Simulation summary

DFT-r2SCAN predicts that GaGeO3 (P-31m) has a BTE-calculated LTC along the a axis at 300 K using r2SCAN of 30.03 W/(m·K), a κph(300 K) parallel to b from the Peierls–Boltzmann equation at the r²SCAN level of 30.03 W/(m·K), a c-axis κ_lat at 300 K from first-principles Boltzmann transport (r²SCAN) of 20.13 W/(m·K), a phonon mean free path at 50% cumulative lattice thermal conductivity at 300 K (BTE, r2SCAN) of 184.5 nm, an average LTC at 300 K excluding isotope scattering, from r2SCAN Boltzmann transport calculations of 27.27 W/(m·K) and a four-phonon scattering rate of heat-carrying phonons normalized to their total rate at 300 K (Boltzmann equation, r2SCAN functional) of 2.9 %.